First-principles data

| crystal | system | theory | remark | quadrupole interaction constant C_Q of the ⁷¹Ga nucleus [MHz] |
|---|---|---|---|---|
| amorphous phase of In-Ga-Zn-O with 1:4:1 cation stoichiometry | Ga atom (bonded to 4 O; 3.13 Å from the defect) at an O vacancy holding one H (charge +1; as H on metal; the missing O was bonded to 2 Ga; nearest metals Ga at 1.8 Å, Ga at 2.4 Å, Zn at 2.7 Å, Ga at 2.9 Å and Zn at 3.0 Å) | LAK on r2SCAN geometries | such values missed their lab check; a learned potential made the glass | -22.9 |